SnSc2CaO6 (No. 146) was studied in DFT (LDA), where its formation energy equals -3.24 eV atom⁻¹.
Within optB88-vdW, InTlCa2Br5Cl (No. 1) (remark: doubtful: it includes the strain energy of another functional's geometry) is found to have a formation energy of -1.87 eV atom⁻¹.